Simulation summary

1. wurtzite zinc oxide (P6_3mc), Pd incorporated on the Zn sublattice, q = -1, S = 1/2, approximate Cs symmetry: r2SCAN on HSE06 geometries spin population summed over all O atoms 0.26 electrons, spin population summed over all Pd atoms 0.71 electrons, spin population summed over all Zn atoms 0.03 electrons
2. am-SiO2 with 4.1 F per nm² of surface, ligand transfer F* + HCOOH → HCOO* + HF, which hands HCOO to a top Si atom (originally bonded to 3 O and 1 F), lateral cell area of 1.45 nm²: transition-state theory on HSE06-D3(BJ)//r2SCAN+rVV10 (remark: r2SCAN+rVV10 missed its lab check on barriers; one patch of a glass that a learned potential made; the surface is metastable, as it has a lower form) log10(rate/s⁻¹) per free site, from the gas at 1 Torr and 150 °C -6.1, log10(rate/s⁻¹) per free site, from the gas at 1 Torr and 250 °C -4.8, log10(rate/s⁻¹) per free site, from the gas at 1 Torr and 350 °C -3.9, log10 of the first-order rate constant in s⁻¹ for reaction of the adsorbed reactant at 150 °C -0.8, log10 of the first-order rate constant in s⁻¹ for reaction of the adsorbed reactant at 250 °C 1.5, log10 of the first-order rate constant in s⁻¹ for reaction of the adsorbed reactant at 350 °C 3.1
3. AlSb (aluminum antimonide) (F-43m), Zn interstitial defect, charge state 0, defect concentration 1×10²⁰ cm⁻³, T = 300 K, within the RTA: r2SCAN + T-matrix and Boltzmann transport (remark: this method missed its lab check) ν at 50% cumulative κL 1.5 THz, phonon mean-free-path threshold below which 50% of heat conduction occurs 170 nm
4. C2H4 adsorbed on bare TiN(111), ending in Ti, coverage 1.08 per nm², reacted: split into C2H2 (on Ti) and 2 × H (on Ti), 2 C-H bonds opened: rev-vdW-DF2 (remark: the same calculation in r2SCAN+rVV10 missed its lab check; other products may be lower) adsorption energy with surface reaction, referenced to the gas-phase molecule (exothermic negative) -4.96 eV